DFT results

compound, symmetry, case, theory, remark, result
anatase TiO2, I41/amd, "Mn on Ti's site, net spin 4 μB at charge -1 and 5 μB at charge -2", HISS, "the carrier changes its orbital on the way; such barriers missed their lab check, and real ones can be far lower", classical capture barrier from the configuration-coordinate curves (electron capture at charge -1) 0.07 eV; Marcus capture barrier (electron capture at charge -1) 0.05 eV
zinc-blende ZnS, -, "Cr dopant on a Zn site, N↑ − N↓ equivalent to 3 μB at q = +1 and 4 μB at q = 0", HISS, "such barriers missed their lab check, and real ones can be far lower", classical capture barrier from the configuration-coordinate curves (hole capture at charge 0) 0.04 eV; Marcus capture barrier (hole capture at charge 0) 0.03 eV
baddeleyite-type HfO2, -, "Ba-vacancy pair (Ba_{Hf}–V_{O}), O site with Hf coordination number 3 and average bond distance 2.08 Å, supercell moment 0 μB for charge +2, 1 μB for charge +1", HISS, "one charge is never the lowest (negative U); one vibration describes it poorly; the carrier changes its orbital on the way; from an extrapolated curve; such barriers missed their lab check, and real ones can be far lower", classical capture barrier from the configuration-coordinate curves (electron capture at charge +2) 0.00 eV; Marcus capture barrier (electron capture at charge +2) 0.06 eV
alpha-quartz SiO2, P3221, "Zr on Si's site next to Zr on Si's site, net spin 0 μB at charge 0 and 1 μB at charge -1, in a metastable form at charge -1", DD-r²SCAN, "the same atoms are lower as another defect; the pair isn't bound at some charges; one vibration describes it poorly; such barriers missed their lab check, and real ones can be far lower", classical capture barrier from the configuration-coordinate curves (electron capture at charge 0) 0.00 eV; Marcus capture barrier (electron capture at charge 0) 0.00 eV
wurtzite GaN, -, "Fe-vacancy pair (Fe_{Ga}–V_{Ga}), N↑ − N↓ equivalent to 2 μB at q = 0 and 3 μB at q = -1", HSE06, "the spin is unsure; may be a broken-symmetry spin state; the carrier changes its orbital on the way; from an extrapolated curve; such barriers missed their lab check, and real ones can be far lower", classical capture barrier from the configuration-coordinate curves (electron capture at charge 0) 0.92 eV; classical capture barrier from the configuration-coordinate curves (hole capture at charge -1) 0.91 eV
wurtzite ZnO, P63mc, "Ag-vacancy pair (Ag_{Zn}–V_{Zn}), N↑ − N↓ equivalent to 0 μB at q = -1 and 1 μB at q = -2", HSE06, "such barriers missed their lab check, and real ones can be far lower", classical capture barrier from the configuration-coordinate curves (electron capture at charge -1) 0.16 eV; Marcus capture barrier (electron capture at charge -1) 0.19 eV; classical capture barrier from the configuration-coordinate curves (hole capture at charge -2) 0.21 eV; Marcus capture barrier (hole capture at charge -2) 0.13 eV
zinc-blende GaAs, F-43m, "Ir on Ga's site, net spin 0 μB at charge +2 and 1 μB at charge +1", r2SCAN, "from an extrapolated curve; such barriers missed their lab check, and real ones can be far lower", classical capture barrier from the configuration-coordinate curves (electron capture at charge +2) 1.21 eV
3C-SiC, F-43m, "W dopant on a Si site, N↑ − N↓ equivalent to 0 μB at q = +2 and 1 μB at q = +1", HSE06, "from an extrapolated curve; such barriers missed their lab check, and real ones can be far lower", classical capture barrier from the configuration-coordinate curves (electron capture at charge +2) 0.51 eV
theta-Al2O3, -, "Si dopant on an Al site, Al site with O coordination number 4 and average bond distance 1.77 Å, supercell moment 0 μB for charge +1, 1 μB for charge 0", HSE06, "one charge is never the lowest (negative U); such barriers missed their lab check, and real ones can be far lower", classical capture barrier from the configuration-coordinate curves (hole capture at charge 0) 1.66 eV
wurtzite AlN, P63mc, "Al-on-N antisite, N↑ − N↓ equivalent to 3 μB at q = +1 and 2 μB at q = 0", HISS, "the carrier changes its orbital on the way; from an extrapolated curve; such barriers missed their lab check, and real ones can be far lower", classical capture barrier from the configuration-coordinate curves (electron capture at charge +1) 1.04 eV
monoclinic ZrO2, P21/c, "interstitial C atom, total spin moment of 0 μB in the +4 charge state and 1 μB in the +3 charge state, with a metastable structure in the +3 charge state", HISS, "one charge is never the lowest (negative U); the host also self-traps holes; such barriers missed their lab check, and real ones can be far lower", classical capture barrier from the configuration-coordinate curves (hole capture at charge +3) 0.26 eV; Marcus capture barrier (hole capture at charge +3) 0.34 eV
monoclinic Ga2O3, -, "Au dopant on a Ga site, Ga site with O coordination number 6 and average bond distance 2.00 Å, supercell moment 0 μB for charge 0, 1 μB for charge -1", r2SCAN, "such barriers missed their lab check, and real ones can be far lower", classical capture barrier from the configuration-coordinate curves (electron capture at charge 0) 0.08 eV; Marcus capture barrier (electron capture at charge 0) 0.07 eV
zinc-blende InP, -, "In-on-P antisite, N↑ − N↓ equivalent to 2 μB at q = +2 and 3 μB at q = +1", HSE06, "the spin is unsure; from an extrapolated curve; such barriers missed their lab check, and real ones can be far lower", classical capture barrier from the configuration-coordinate curves (electron capture at charge +2) 0.16 eV
InGaZnO4, P2/m, "N-Si pair (N_{O}–Si_{Ga}), ordered cation arrangement, at the O site with 2 Ga and 2 Zn nearest neighbours, mean distance 2.03 Å, net magnetization 0 μB in charge state +2 and 1 μB in charge state +1, metastable structure in charge state +2", HSE06, "a lower electronic state was found; one vibration describes it poorly; such barriers missed their lab check, and real ones can be far lower", classical capture barrier from the configuration-coordinate curves (electron capture at charge +2) 0.15 eV; classical capture barrier from the configuration-coordinate curves (hole capture at charge +1) 0.69 eV
diamond cubic Si, Fd-3m, "Au on Si's site next to Ga on Si's site, net spin 1 μB at charge -1 and 0 μB at charge -2", HISS, "such barriers missed their lab check, and real ones can be far lower", classical capture barrier from the configuration-coordinate curves (electron capture at charge -1) 0.00 eV; Marcus capture barrier (electron capture at charge -1) 0.00 eV; Marcus capture barrier (hole capture at charge -2) 2.17 eV
cubic In2O3, -, "Co dopant on an In site, In site with O coordination number 6 and average bond distance 2.18 Å, supercell moment 4 μB for charge 0, 3 μB for charge -1", HISS, "the carrier changes its orbital on the way; a real capture probably passes through an excited state; such barriers missed their lab check, and real ones can be far lower", classical capture barrier from the configuration-coordinate curves (electron capture at charge 0) 0.03 eV; Marcus capture barrier (electron capture at charge 0) 0.03 eV
zinc-blende GaP, F-43m, "interstitial H atom, total spin moment of 1 μB in the 0 charge state and 0 μB in the -1 charge state, with a metastable structure in the 0 charge state", r2SCAN, "one charge is never the lowest (negative U); the carrier changes its orbital on the way; from an extrapolated curve; such barriers missed their lab check, and real ones can be far lower", classical capture barrier from the configuration-coordinate curves (hole capture at charge -1) 0.00 eV
rhombohedral LaAlO3, R-3c, "Ni on Al's site, net spin 1 μB at charge 0 and 2 μB at charge -1", HSE06, "from an extrapolated curve; such barriers missed their lab check, and real ones can be far lower", classical capture barrier from the configuration-coordinate curves (hole capture at charge -1) 0.04 eV
HfZrO4, Pc, "W-H pair (W_{Hf}–H_{i}), total spin moment of 2 μB in the -1 charge state and 1 μB in the -2 charge state, with a metastable structure in the -1 charge state", DD-r²SCAN, "from an extrapolated curve; such barriers missed their lab check, and real ones can be far lower", classical capture barrier from the configuration-coordinate curves (electron capture at charge -1) 0.00 eV
BN, F-43m, "Cu dopant on a B site, total spin moment of 2 μB in the 0 charge state and 1 μB in the -1 charge state, with a metastable structure in the 0 charge state", DD-r²SCAN, "the carrier changes its orbital on the way; from an extrapolated curve; such barriers missed their lab check, and real ones can be far lower", classical capture barrier from the configuration-coordinate curves (hole capture at charge -1) 1.92 eV
zinc-blende SiGe, F-43m, "Au dopant on a Si site, ordered alloy, total magnetic moment 1 μB for q = 0 and 0 μB for q = -1", HISS, "the spin is unsure; a lower electronic state was found; from an extrapolated curve; such barriers missed their lab check, and real ones can be far lower", classical capture barrier from the configuration-coordinate curves (electron capture at charge 0) 0.77 eV; classical capture barrier from the configuration-coordinate curves (hole capture at charge -1) 0.35 eV
β-Si3N4, -, "Ge-P pair (Ge_{Si}–P_{Si}), N↑ − N↓ equivalent to 0 μB at q = +1 and 1 μB at q = 0", r2SCAN, "one charge is never the lowest (negative U); from an extrapolated curve; such barriers missed their lab check, and real ones can be far lower", classical capture barrier from the configuration-coordinate curves (electron capture at charge +1) 0.01 eV
zinc-blende ZnSe, -, "Sn dopant on a Zn site, N↑ − N↓ equivalent to 1 μB at q = +1 and 0 μB at q = 0", DD-r²SCAN, "from an extrapolated curve; such barriers missed their lab check, and real ones can be far lower", classical capture barrier from the configuration-coordinate curves (electron capture at charge +1) 0.30 eV
hexagonal La2O3, P-3m1, "Sb dopant on a La site, total spin moment of 1 μB in the -1 charge state and 0 μB in the -2 charge state, with a metastable structure in the -1 charge state", r2SCAN, "one charge is never the lowest (negative U); one vibration describes it poorly; such barriers missed their lab check, and real ones can be far lower", classical capture barrier from the configuration-coordinate curves (electron capture at charge -1) 0.02 eV; Marcus capture barrier (electron capture at charge -1) 0.02 eV